crystal	method	remark	result
Sb(0001) on B-terminated aluminium diboride-type HfB$_{2}$(0001)	r²SCAN+rVV10	-	reversible work per unit area to separate the interface into two free surfaces 1.50 J m⁻²; contact angle (CA) 0 deg; interfacial distance 2.18 Å
Ru(0001) on HfO$_{2}$(100) (polar orthorhombic hafnia type)	r²SCAN+rVV10	this method failed a lab check: a work of adhesion's change between two substrates	reversible work per unit area to separate the interface into two free surfaces 1.76 J m⁻²; work of adhesion (limited to the metal's work of cohesion) 1.76 J m⁻²; contact angle (CA) 117 deg
film of Fm$\bar{3}$m Cu(110) on Pbcn MgNb$_{2}$O$_{6}$(010)	r²SCAN+rVV10	this method failed a lab check: work of separation	work per unit area to separate the interface into two free surfaces 1.11 J m⁻²
Re(0001) on WO3(010) (monoclinic tungsten trioxide structure)	r²SCAN+rVV10	this method failed a lab check: a work of adhesion's change between two substrates	reversible work per unit area to separate the interface into two free surfaces 1.24 J m⁻²; work of adhesion (limited to the metal's work of cohesion) 1.24 J m⁻²; contact angle (CA) 128 deg
Ir(001) on tungsten carbide-type MoC(10$\bar{1}$1)	r²SCAN+rVV10	this method failed its lab check	reversible work per unit area to separate the interface into two free surfaces 5.78 J m⁻²; work of adhesion (limited to the metal's work of cohesion) 5.78 J m⁻²; contact angle (CA) 51 deg
film of Pnma Cd$_{2}$GeAs$_{4}$(001) on Pm$\bar{3}$m SrMnO$_{3}$(100)	r²SCAN+rVV10	-	work per unit area to separate the interface into two free surfaces 1.51 J m⁻²; d$_{min}$ (film–substrate) 2.27 Å; dipole potential step across the interface -1.59 eV
Cd(0001) on berlinite-type GaPO$_{4}$(01$\bar{1}$2)	r²SCAN+rVV10	this method failed a lab check: a work of adhesion's change between two substrates	reversible work per unit area to separate the interface into two free surfaces 0.52 J m⁻²; work of adhesion (limited to the metal's work of cohesion) 0.52 J m⁻²; contact angle (CA) 82 deg
Pnma CoB(110) on P63/mmc Ti3Al(0001)	r²SCAN+rVV10	-	work per unit area to separate the interface into two free surfaces 5.16 J m⁻²; d$_{min}$ (film–substrate) 2.16 Å; contact potential V$_{c}$ 0.95 eV
film of I4/mmm Rb$_{2}$CaH$_{4}$(001) on I$\bar{4}$2d AgAlTe$_{2}$(110)	r²SCAN+rVV10	-	work per unit area to separate the interface into two free surfaces 0.36 J m⁻²; d$_{min}$ (film–substrate) 1.62 Å; dipole potential step across the interface -1.98 eV
Cu$_{3}$Au(111) on S-terminated 211 MAX-type Ti$_{2}$SC(0001)	r²SCAN+rVV10	-	reversible work per unit area to separate the interface into two free surfaces 1.68 J m⁻²; work of adhesion (limited to the metal's work of cohesion) 1.68 J m⁻²; contact angle (CA) 88 deg; interfacial distance 2.20 Å
film of Pm$\bar{3}$m HoTl(110) on C2/c Y$_{2}$SiO$_{5}$(20$\bar{1}$)	r²SCAN+rVV10	this method failed a lab check: work of separation	work per unit area to separate the interface into two free surfaces 1.69 J m⁻²
film of Fm$\bar{3}$m Fe$_{3}$Si(110) on P6$_{3}$/mmc PtSb(10$\bar{1}$0)	r²SCAN+rVV10	-	work per unit area to separate the interface into two free surfaces 2.29 J m⁻²; d$_{min}$ (film–substrate) 2.38 Å; contact potential V$_{c}$ 0.11 eV
film of Im$\bar{3}$m Fe(110) on I4/mmm TiAl$_{3}$(101)	r²SCAN+rVV10	-	work per unit area to separate the interface into two free surfaces 4.06 J m⁻²; d$_{min}$ (film–substrate) 2.37 Å; contact potential V$_{c}$ 0.40 eV
Immm Na2PtO2(011) on Pmc21 AlGaN2(010) [wurtzite (10-10)]	r²SCAN+rVV10	-	work per unit area to separate the interface into two free surfaces 1.64 J m⁻²; d$_{min}$ (film–substrate) 2.12 Å; dipole potential step across the interface -3.85 eV
film of Cmcm Fe$_{3}$Al$_{2}$Si$_{4}$(021) on I4/mmm In(001)	r²SCAN+rVV10	-	work per unit area to separate the interface into two free surfaces 1.84 J m⁻²; d$_{min}$ (film–substrate) 2.55 Å; contact potential V$_{c}$ 0.50 eV
film of Pm$\bar{3}$m TiTc(110) on F$\bar{4}$3m InP(110)	r²SCAN+rVV10	this method failed a lab check: work of separation	work per unit area to separate the interface into two free surfaces 2.83 J m⁻²